DFT results

| crystal | symmetry | system | theory | atomic volume [Å³ per atom] |
|---|---|---|---|---|
| rhombohedral GaAl3O6 | #146 | - | PET-MAD-S 1.6 (machine-learned potential) | 8.8 |
| Sc5AlN6 | C2/m | -1.5% biaxial strain in the (001) plane | DFT (PBEsol) | 10.5 |
| rhombohedral CaTi4Se8 | #166 | - | MACE-MPA-0 (machine-learned potential) | 24.6 |
| tetragonal ZnSnO2 | #107 | - | DFT-LDA | 15.4 |